First-principles data

At the DFT-HSE06 level, CsBr (P63/mmc, no. 194) shows a theoretical smallest valence-to-conduction band gap at the same k-point of 5.394 eV. Measurements on CsBr (Pm-3m) find a band gap of 7.18 eV.
At the DFT-r2SCAN level, alpha-B (R-3m) (+0.75% uniaxial strain along [11-20]) shows a theoretical smallest valence-to-conduction band gap at the same k-point of 2.104 eV. Experiment gives B (amorphous) a smallest direct gap of 2.08 eV (298 K, onset of direct absorption, tentative assignment, 0.37 um film, optical absorption).
At the DFT-r2SCAN level, In3AlSb4 (P-43m) shows a theoretical smallest valence-to-conduction band gap at the same k-point of 0.517 eV.
According to evGW@r2SCAN, Sn2Cd2AsP3 (C2, no. 5) has a theoretical smallest valence-to-conduction band gap at the same k-point of 0.848 eV.
At the LC-ωPBE+SOC level, SrSiO3 (R-3) shows a theoretical smallest valence-to-conduction band gap at the same k-point of 12.92 eV.
At the HSE06+D3(BJ) level, BiZnI (Cmcm, no. 63) (on the lattice of ZnSbI) shows a theoretical smallest valence-to-conduction band gap at the same k-point of 0.505 eV.
At the r2SCAN0 level, AgBr3 (R-3m) shows a theoretical smallest valence-to-conduction band gap at the same k-point of 2.342 eV.
According to M06-SX, NS (P21/c, no. 14) (at 1.5 GPa) (remark: doubtful: a label or description may not fit the structure that was computed) has a theoretical smallest valence-to-conduction band gap at the same k-point of 3.797 eV.